First-principles data

Compound; Space group; Functional; N(E) within ~0.2 eV of E_F [states/eV per atom]; avg. Fermi velocity v_F [10⁵ m/s]
V2Ni; Fmmm; DFT (r2SCAN); 0.971; 3.439